| Compound | Symmetry | System | Theory | Direction-averaged surface stress (tensile positive) [N/m] |
|---|---|---|---|---|
| Te | R-3 | (02-21) surface, ending in Te over Te | r²SCAN+rVV10 | 0.1 |
| (111) cubic titanium(IV) sulfide surface | Fd-3m | terminated by a half layer of Ti over 4 S | DFT-r2SCAN | -0.6 |